Calculated properties

r²SCAN run on dimolybdenum carbide (P-31m), tin dissolved at low concentration (remark: it replaces Mo) finished: dissolution energy at saturation = 2.86 eV, ΔV on adding the solute = 5.0 Å³ per solute atom
HSE run on c-indium(III) oxide, pair made of a Mo-for-In substitution and the O self-interstitial finished: (+3/+1) CTL above the VBM = 1.17 eV, (+3/+1) CTL below the CBM = 1.43 eV, (+1/0) CTL above the VBM = 2.33 eV, (+1/0) CTL below the CBM = 0.28 eV
r²SCAN run on B2C2Mg (Cmce), neutral B vacancy, site 8e at 0.25 0.09 0.25, B-rich finished: defect formation energy without geometry optimisation = 5.97 eV, change in total magnetization = 1 Bohr magnetons
r2SCAN+rVV10 with HSE06 band edges run on CsS4SiSm (P212121), Cs-on-Sm antisite finished: zero-phonon energy for electron capture at a centre of charge -1 = 2.25 eV, lattice relaxation energy for electron capture by the -1 charge state = 0.81 eV, ⟨ħω⟩ (e⁻ capture, initial q = -1) = 32 meV, Huang–Rhys factor (lower bound) for electron capture in the -1 charge state = 25.5, classical CC-diagram barrier to nonradiative electron trapping by a defect of charge -1 = 0.64 eV, luminescence band maximum for radiative capture of an electron by the defect with charge -1 = 1.44 eV
r2SCAN+rVV10 with HSE06 band edges run on MgSe2Zn (Pmn21), Co-for-Mg substitution finished: (+1/0) CTL above the VBM = 0.11 eV, (+1/0) CTL below the CBM = 2.87 eV, (0/-1) CTL above the VBM = 2.63 eV, (0/-1) CTL below the CBM = 0.35 eV
r2SCAN+rVV10 with HSE06 band edges run on CdZnSe2 (I-42d), Se vacancy (remark: further charges may be stable) finished: (+2/0) CTL above the VBM = 0.92 eV, (+2/0) CTL below the CBM = 0.98 eV
r2SCAN+rVV10 run on ZnRe2O8 (P-3m1) finished: monolayer electron affinity χ = 4.44 eV, out-of-plane distance between a layer's outermost nuclei = 6.89 Å, monolayer strain on release from the crystal = 0.3 %, bulk layer spacing d = 6.00 Å, distance of closest approach between atoms of different layers = 3.17 Å
r²SCAN run on (0 0 1) BaCoMnO5Y surface (Pm), Co termination above 2 O finished: work function = 4.4 eV
r2SCAN+rVV10 with HSE06 band edges run on AgIn2PSe2 (I-4m2), P-on-Se antisite finished: unpaired electron number in the q = 0 state = 1, unpaired electron number in the q = -1 state = 0.00
r2SCAN+rVV10 run on ZrTiS4 (P2/m) finished: exfoliation energy (E_exf) = 19.6 meV/Å², E_exfol/atom = 71 meV/atom, ionization potential (IP) of the isolated layer = 6.45 eV, monolayer electron affinity χ = 5.73 eV
r2SCAN+rVV10 run on Ta0.238Nb0.762Te2 (C2/m), random alloy finished: E_f = -0.5 eV atom⁻¹
r²SCAN run on Ag3B5O9 (P212121) finished: energy above the ground-state hull = 0.0 meV/atom, E_coh = 5.79 eV atom⁻¹, density = 4.96 g/cm³